Calculated properties

crystal; space group; method; computed VBM–CBM gap [eV]
CaMg3Te4; P-3m1; HSE06 hybrid DFT; 2.31